Computed values

| formula | system | theory | shortest bond from adsorbate Ru to surface Ru [Å] | shortest bond from adsorbate C to surface Ru [Å] | C-H bond length within the adsorbate [Å] | longest C-C bond length within the adsorbate [Å] | longest Ru-C bond length within the adsorbate [Å] |
|---|---|---|---|---|---|---|---|
| Ru(CH2CHCHCH2)(PhEt) adsorbed on Ru(10-11) | PhEt: ethylbenzene | rev-vdW-DF2 | 2.33 | 2.13 | 1.15 | 1.53 | 2.18 |